DFT results

We ran r²SCAN on orthorhombic Ca2PF [Pmmn] and found that its calculated min. direct gap is 1.45 eV.